Calculated properties

CrGaO₆Te in P4₂nm
functional: r²SCAN+U
site magnetic moment (max.): 2.43 μB
magnetization: 0.00 T
energy change from FM to the most stable non-FM ordering: -2 meV per magnetic atom

NiCuAl₄ intermetallic in P4/mmm, (112) surface plane, without spin polarization
functional: r2SCAN meta-GGA
work function: 4.53 eV

MgAl4Ti5N10 in P3m1, start: r²SCAN
functional: G0W0@r²SCAN
Z(EF) from r2SCAN-based G0W0: 0.65
reduction in band dispersion at EF by G₀W₀ corrections to r²SCAN: 0.00 %
occupied band width W_occ (G0W0 starting from r²SCAN): 10.08 eV

lepidocrocite (ferric oxyhydroxide) in Cmc2₁, (010) surface plane
functional: r²SCAN+rVV10
specific surface energy: 0.47 J/m²
experiment: FeO(OH) (lepidocrocite (γ), Cmcm): mean surface energy = 0.62 J/m² (surface enthalpy, unhydrated surface)

V4C3 in Cmmm, (010) surface
functional: DFT (PBEsol)
specific surface energy: 2.40 J/m²

Pd₂PoRb₄SSe₂ in Pmm2
functional: HSE06 hybrid DFT
computed energy gap: 1.00 eV

chromium vanadium tungsten oxide CrVWO₆ in P4₂nm
functional: r²SCAN+U
site magnetic moment (max.): 2.42 μB
magnetization: 0.00 T
energy change from FM to the most stable non-FM ordering: -6 meV per magnetic atom

ZnGeTeO6 in P312
functional: r2SCAN meta-GGA
lattice thermal conductivity along the most conductive direction at room temperature (BTE, r2SCAN): 8.81 W/(m K)
r2SCAN lattice thermal conductivity to linear CTE ratio κL/α at room temperature: 0.86 MW/m

scandium niobium molybdenum carbide ScNbMoC₃ in P3m1
functional: DFT (PBEsol)
net magnetic moment μ: 0.00 μB/atom

InLiSSe in F4̄3m
functional: r²SCAN+rVV10
heat of formation: -1.05 eV per atom

I₄Sb in P4̄3m
functional: r²SCAN+rVV10
spin polarization of the current (negative for minority spin): 0.00 %
root-mean-square band velocity at EF: 4.85 10⁵ m/s
ωp,min over all directions: 2.44 eV
electron mean free path–resistivity product λρ_0: 40.1 10⁻¹⁶ Ω m²
ρ × λ (best axis): 40.1 10⁻¹⁶ Ω m²
ρλ along the worst axis: 40.1 10⁻¹⁶ Ω m²

Al₂AsGe₄Y₃Zn₂(101) surface in P2/m
functional: r2SCAN meta-GGA
specific surface energy: 0.72 J/m²

Al₂BaO₁₂SrTi₂Y₂ in Cm
functional: r2SCAN meta-GGA
V/N: 11.2 Å^3/atom

titanium tantalum iron silicide Ti₄Ta₄Fe₁₅Si₉ in F4̄3m
functional: r2SCAN meta-GGA
theoretical density: 8.61 g/cm³
energy above the convex hull of competing phases: 152 meV/atom
energy of cohesion: 5.42 eV per atom
DOS at EF: 0.29 per eV per atom

actinium phosphide in P6₃/mmc
functional: r2SCAN meta-GGA
net magnetic moment μ: 0.00 μB/atom

Ga₄HgP₄Se in R3m
functional: phonons at Γ and the response to a field (r²SCAN)
static dielectric constant used in AMSET: 14.0
effective polar phonon frequency in energy units: 15 meV